With DFT (r2SCAN), we obtain for HoRhIn (space group P-62m) an interband ε2 at 0.5 eV of 102, an interband ε2 at 0.75 eV of 69, an interband ε2 at 1 eV of 35, an interband ε2 at 1.25 eV of 28, an interband ε2 at 1.5 eV of 18 and an interband ε2 at 2 eV of 13.
Calculations on Ba2RhPt4Sb3 (space group P-4m2) with DFT (r2SCAN) yield a maximum ρλ over the transport axes of 34.7 ×10⁻¹⁶ Ω m² and a current spin polarisation P of 11 %.
With r²SCAN+rVV10, we obtain for ZnTiF6·6H2O (space group R-3) a shortest O–H bond length of 0.97 Å, a shortest H–F bond length of 1.76 Å, a shortest Ti–F bond length of 1.87 Å and a shortest Zn–O bond length of 2.07 Å.
With DFT (r2SCAN), we obtain for Cr3Fe (space group Cmmm) an unscreened Drude plasma frequency ħω_p of 2.07 eV, a minimum Drude plasma frequency over polarization directions of 1.74 eV, a lowest plasmon frequency of 15.77 eV, a total solar absorptance of an opaque surface of 46 %, a daylight transmission at 10 nm thickness of 18 % and a hyperbolic window width of 0.00 eV.
With DFT (r2SCAN), we obtain for NiP2 (nickel diphosphide) (space group Pnnm) a shortest P–P distance of 2.19 Å and a shortest Ni–P bond length of 2.24 Å.
Calculations on LiCaPuO5 (space group C2/c) with r²SCAN shifted to the HSE06 gap yield a n(0) of 2.10, an optical permittivity ε_opt of 4.39, a real part of the complex refractive index at 589 nm of 2.20, a zero-frequency electronic birefringence Δn(0) of 0.072, a birefringence Δn at 589 nm of 0.031 and an Abbe number of 13.
Calculations on HfNb4Mo5 (space group P4/mmm) with DFT (r2SCAN) yield a maximum ρλ over the transport axes of 9.78 ×10⁻¹⁶ Ω m².
With r²SCAN+rVV10, we obtain for Y6Pt2Te3Se (space group C2/m) an unscreened Drude plasma frequency ħω_p of 1.94 eV, a minimum Drude plasma frequency over polarization directions of 1.69 eV, a lowest plasmon frequency of 14.92 eV, a total solar absorptance of an opaque surface of 61 %, a daylight transmission at 10 nm thickness of 54 % and a hyperbolic window width of 0.00 eV.
Calculations on La3Ni2In3 (space group C2/m) with DFT (r2SCAN) yield an interband ε2 at 3 eV of 12 and an interband ε2 at 5 eV of 6.6.
With DFT (r2SCAN), we obtain for Zr6RhZn5 (space group Immm) a 4d-projected local density of states at the Fermi level per eV per zirconium atom of 0.82, a 4d-projected local density of states at the Fermi level per eV per rhodium atom of 1.23 and a 3d-projected local density of states at the Fermi level per eV per zinc atom of 0.010.
With r²SCAN+U, we obtain for BaCu(CO3)F2 (space group P63/m) a number of electrons in occupied 2p states per O atom of 4.9, an occupied O 2p band centre relative to the VBM of -3.56 eV, a number of electrons in occupied 2p states per F atom of 5.8 and an occupied F 2p band centre relative to the VBM of -3.26 eV.
With DFT (r2SCAN), we obtain for TiRhIr2Al4 (space group R-3m) a number of electrons in occupied 3d states per Ti atom of 3.1, a DOS-weighted average of E − EF over occupied Ti 3d states of -1.94 eV, a number of electrons in occupied 4d states per Rh atom of 8.5, a DOS-weighted average of E − EF over occupied Rh 4d states of -3.44 eV, a number of electrons in occupied 5d states per Ir atom of 8.2 and a DOS-weighted average of E − EF over occupied Ir 5d states of -3.55 eV.
Calculations on Sr2Fe2P2N (space group C2/m) with DFT (r2SCAN) yield a maximum spin moment within an atomic sphere of 2.63 Bohr magnetons.
With r²SCAN+rVV10, we obtain for AgAu2Te4 (space group I4_1/a) a number of electrons in occupied 5p states per Te atom of 4.3 and a DOS-weighted average of E − EF over occupied Te 5p states of -3.10 eV.
With DFT (r2SCAN), we obtain for Nb2Ru3In2 (space group R-3m) an interband ε2 averaged over 800–2500 nm of 26.
Calculations on Ca3Ir3Ge8 (space group C2/m) with DFT (r2SCAN) yield a number of electrons in occupied 5d states per Ir atom of 8.2, a DOS-weighted average of E − EF over occupied Ir 5d states of -2.98 eV, a number of electrons in occupied 4s states per Ge atom of 1.5, a DOS-weighted average of E − EF over occupied Ge 4s states of -8.74 eV, a number of electrons in occupied 4p states per Ge atom of 2.9 and a DOS-weighted average of E − EF over occupied Ge 4p states of -3.75 eV.